First-principles data

r2SCANh gives Zr7SnO8Se8 (R3, #146) a magnetic moment of 0.0 μ_B/atom.